Computed values

unpassivated germanium (100) in the p(2×2) tilted-dimer structure, surface Ge atom (bonded to 3 Ge, and to C of the adsorbate; 0.5 Å below the adsorbate-free surface's top heavy atom) beside intact adsorbed hexafluorobutadiene, adsorbate coverage of 0.78 per nm² | HSE06 ΔSCF on r²SCAN+rVV10 geometries (remark: its lab check passed, but had no case like this; a 3p hole stands in for the 3d one) | core-level Ge 3d5/2 binding energy (from the vacuum level of the adsorbate-free surface, calibrated to one measured line) 34.23 eV | core-level Ge 3d5/2 binding-energy shift (relative to the substrate's own line) 0.41 eV